tetragonal Co2 Ir2 Ti1 Zn2 Zr1 (space group P-4m2), Ta-on-Zr substitution, 1 in 4 by SevenNet-l3i5 (machine-learned potential) => substitution energy E_sub 0.12 eV
Ba6Ni5O15 (space group R32), Ag substituting for Ni (site 2 of 3), 1 in 5 by HSE (remark: doubtful: it includes the strain energy of another functional's geometry) => substitution energy E_sub 4.70 eV
tetragonal B2 Pb1 Se4 (space group I422), Bi-on-Se substitution, 1 in 16 by HSE (remark: doubtful: it includes the strain energy of another functional's geometry) => substitution energy E_sub 2.70 eV
triclinic As1 Nb1 P1 Ta1 (space group P1), Hf-on-Nb substitution (next to 2 As and 4 P), 1 in 12 by optB86b-vdW (remark: doubtful: it includes the strain energy of another functional's geometry) => substitution energy E_sub -0.44 eV
hexagonal tantalum tungsten molybdenum sulfide (Ta2WMoS8) (space group P-6m2), Sb-on-W substitution, 1 in 4 by HSE06+D3(BJ) (remark: doubtful: it includes the strain energy of another functional's geometry) => substitution energy E_sub 5.26 eV
orthorhombic red lead (space group Pbam), Br-on-Pb substitution (site 2 of 2), 1 in 12 by r²SCAN => substitution energy E_sub 3.69 eV
trigonal Al3 As1 P1 Sb1 (space group P3m1), Te-on-Sb substitution, under +2.4% of biaxial strain in the (0001) plane (on the ordered crystal's own axes), 1 in 4 by TPSS (remark: doubtful) => substitution energy E_sub 0.11 eV
monoclinic In3 Sb1 Te6 (space group P2_1/m), Sn-on-Sb substitution, 1 in 4 by r2SCAN+rVV10+SOC (remark: doubtful: it includes the strain energy of another functional's geometry) => substitution energy E_sub -0.27 eV
monoclinic Br2 O6 Sr1 (space group Cc), N-on-O substitution (site 6 of 6), 1 in 24 by r²SCAN => substitution energy E_sub 4.44 eV
monoclinic Al6 Ga1 N1 P6 (space group Cm), Cd-on-Al substitution (site 2 of 6), 1 in 18 by r2SCAN+D3(BJ)-ATM+SOC (remark: doubtful) => substitution energy E_sub 2.26 eV
Zr3AlN2 (space group P63/mmc), Hf substituting for Zr (6-fold site), 1 in 24 by r²SCAN (remark: doubtful) => substitution energy E_sub 0.02 eV
trigonal Ga8 S3 Se4 Te1 (space group P3m1), Sn-on-Ga substitution (site 1 of 8), 1 in 24 by r2SCAN+rVV10 => substitution energy E_sub 1.69 eV
YAgSSe (space group P21), Cl substituting for Se, 1 in 8 by vdW-DF2 (remark: doubtful: it includes the strain energy of another functional's geometry) => substitution energy E_sub -0.10 eV
Cd4ZnSe2Te3 (space group C2), I substituting for Te (site 3 of 3), 1 in 9 by SOGGA (remark: doubtful: it includes the strain energy of another functional's geometry) => substitution energy E_sub 0.66 eV
thortveitite-type calcium pyroarsenate, Se-on-O substitution (site 1 of 3), 1 in 21 by r²SCAN (remark: doubtful: the cell's symmetry or starting geometry may have kept it from a lower structure) => substitution energy E_sub 3.92 eV
monoclinic tantalum cobalt telluride (TaCoTe2) (space group P2_1/c), P-on-Te substitution (5-fold site), 1 in 16 by r2SCAN+rVV10 (remark: doubtful: it includes the strain energy of another functional's geometry) => substitution energy E_sub -0.29 eV
hexagonal lanthanum palladium silicide (La2PdSi3) (space group P6/mmm), As-on-Si substitution, 1 in 12 by GGA-PBEsol => substitution energy E_sub -0.24 eV
gamma-germanium nitride, Re-on-Ge substitution (6-fold site), 1 in 12 by r²SCAN (remark: doubtful) => substitution energy E_sub 1.47 eV
RbBC4N4 (space group I41/a), Si substituting for B, 1 in 4 by GGA-PBEsol => substitution energy E_sub 2.69 eV
rhombohedral ordered Sn0.2Ge0.2Si0.6 (space group R-3m), Mg-on-Sn substitution, 1 in 6 by optPBE-vdW (remark: doubtful: it includes the strain energy of another functional's geometry) => substitution energy E_sub 0.88 eV
trigonal yttrium platinum boride (YPt2B) (space group P3_212), Ni-on-Pt substitution, 1 in 18 by AM05 (remark: doubtful: it includes the strain energy of another functional's geometry) => substitution energy E_sub 1.00 eV
hexagonal Sb2Te, S-on-Te substitution (3-fold site), 1 in 12 by LDA (remark: doubtful: it includes the strain energy of another functional's geometry) => substitution energy E_sub -0.14 eV
monoclinic Y-Rh-Zn compound Y6RhZn5 (space group C2/m), Ga-on-Zn substitution (next to 8 Y and 6 Zn), 1 in 15 by PET-OMat-S (machine-learned potential) => substitution energy E_sub -0.49 eV
monoclinic Ga2 Ge1 Si1 Sr3 (space group C2), As-on-Ge substitution, 1 in 5 by PET-OMAD-S (machine-learned potential) => substitution energy E_sub -0.55 eV